{"formula": "ZrCuGa2", "sg": "#123", "case": "at 1.5 GPa", "xc": "r2SCAN", "remark": "without LO-TO splitting", "maximum zone-center phonon frequency (no LO-TO splitting) [cm^-1]": 260}
{"formula": "SrNiSeO6", "sg": "#149", "case": "at 4 GPa", "xc": "LDA", "remark": "without LO-TO splitting", "maximum zone-center phonon frequency (no LO-TO splitting) [cm^-1]": 736}
{"formula": "BaZnTe2O7", "sg": "#40", "case": "at 2.5 GPa", "xc": "r2SCAN", "remark": "without LO-TO splitting", "maximum zone-center phonon frequency (no LO-TO splitting) [cm^-1]": 799}
{"formula": "Cs2NaInH6", "sg": "#225", "case": "at 1.5 GPa", "xc": "r2SCAN+D3(BJ)-ATM", "remark": "without LO-TO splitting", "maximum zone-center phonon frequency (no LO-TO splitting) [cm^-1]": 1405}
{"formula": "Hf3NbCN3", "sg": "#47", "xc": "PBEsol", "remark": "without LO-TO splitting", "maximum zone-center phonon frequency (no LO-TO splitting) [cm^-1]": 629}
{"formula": "Cd2Ge2BiAs3", "sg": "C2", "xc": "r2SCAN", "remark": "without LO-TO splitting", "maximum zone-center phonon frequency (no LO-TO splitting) [cm^-1]": 251}
{"formula": "CuAlSiO4", "sg": "#74", "xc": "MACE-MPA-0 (machine-learned potential)", "remark": "without LO-TO splitting", "maximum zone-center phonon frequency (no LO-TO splitting) [cm^-1]": 800}
{"formula": "hR24-tungsten triboride", "sg": "#166", "xc": "PET-OMat-S (machine-learned potential)", "remark": "without LO-TO splitting", "maximum zone-center phonon frequency (no LO-TO splitting) [cm^-1]": 987}
{"formula": "Pd7Pb", "sg": "I4/mmm", "xc": "r2SCAN", "remark": "without LO-TO splitting", "maximum zone-center phonon frequency (no LO-TO splitting) [cm^-1]": 200}
{"formula": "AcSCl", "sg": "#216", "xc": "r2SCAN+D4", "remark": "without LO-TO splitting", "maximum zone-center phonon frequency (no LO-TO splitting) [cm^-1]": 225}
{"formula": "Ca2Ti2SnSiO10", "sg": "#5", "xc": "rigid-ion Morse (force field)", "remark": "without LO-TO splitting", "maximum zone-center phonon frequency (no LO-TO splitting) [cm^-1]": 942}
{"formula": "Ta4Mo", "sg": "#12", "xc": "PET-OMAD-S (machine-learned potential)", "remark": "without LO-TO splitting", "maximum zone-center phonon frequency (no LO-TO splitting) [cm^-1]": 192}